Computed values

At the r2SCAN, of the electrons alone level, matlockite-type lead fluoroiodide shows a birefringence Δn of 0.373 and a refractive index (RI) of 2.340.
According to r2SCAN, of the electrons alone, at long wavelengths, trigonal Na₇S₂Cl₃ in P3m1, no. 156 has a birefringence Δn of 0.015 and a refractive index (RI) of 1.615.